Simulation summary

## VZn5 (Cmmm, orthorhombic)
r2SCAN results
mean atomic volume: 13.8 Å^3/atom